| Formula | Space group | Case | Functional | Remark | Result | lab value |
|---|---|---|---|---|---|---|
| GaAl3O6 | R-3 | - | SevenNet-l3i5 (machine-learned potential) | - | Hill shear modulus 108.5 GPa; Hill Young's modulus EH 270.2 GPa; C11 394.7 GPa; C12 128.4 GPa; C13 64.66 GPa; C33 309.8 GPa | - |
| IrCoAl4 | #65 | -0.75% [100] uniaxial strain | DFT (PBEsol) | - | theoretical bandgap energy 0.00 eV | - |
| L12 Ni3Pt | - | - | r2SCAN meta-GGA | - | density of electronic states g(E) within roughly 0.2 eV on either side of the Fermi level 1.232 states/eV per atom; mean carrier speed at the Fermi energy 2.964 10⁵ m/s; spin polarisation of the electronic states near the Fermi level -74.60 %; largest local spin magnetic moment μ_spin 0.949 μB | - |
| ordered Mg0.75Zn0.25Se | #156 | - | MACE-MPA-0+D3(BJ) (machine-learned potential) | - | bulk modulus B0 53 GPa | - |
| IrCu3 | Cmmm | at 12 GPa | AM05 | - | density of electronic states g(E) within roughly 0.2 eV on either side of the Fermi level 0.532 states/eV per atom; mean carrier speed at the Fermi energy 5.188 10⁵ m/s | - |
| beta-NiMn | - | same cell size and shape as NiGa | r2SCAN meta-GGA | - | density of electronic states g(E) within roughly 0.2 eV on either side of the Fermi level 0.573 states/eV per atom; mean carrier speed at the Fermi energy 3.878 10⁵ m/s; spin polarisation of the electronic states near the Fermi level -43.79 %; largest local spin magnetic moment μ_spin 3.684 μB | - |
| AlB2-type HfB2 | #191 | - | PET-OMat-S (machine-learned potential) | - | lowest optical-branch frequency at the BZ center (negative for an imaginary mode) 437.6 cm^-1 | - |
| gamma-WO3 | - | - | DFT (PBE) | - | electron band mass 0.50 mₑ | electron mass 0.9 m_e (298 K, approximate value) |
| anti-K2NiF4-type Ca4P2O | - | - | DFT-LDA | without LO-TO splitting | highest optical phonon frequency at Γ 486 cm^-1 | - |
| ordered Si0.5Ge0.5 | #8 | pressure: 1.5 GPa | PBEsol0 | - | theoretical bandgap energy 1.59 eV | Si0.5Ge0.5 (alloy, amorphous): optical gap 1.45 eV (film, hydrogenated a-Si,Ge:H, about 50 at.% Ge, glow discharge, Tauc plot) |
| ordered Ge0.4Si0.6 | #160 | (0001)-plane biaxial strain: +3% | GFN1-xTB (tight binding) | doubtful: the gap is so narrow that the bands may be inverted | electron band mass 0.33 mₑ | - |
| RbMg4ScAs4 | #10 | (001)-plane biaxial strain: +3% | DFT (PBE) | doubtful | electron band mass 0.45 mₑ | - |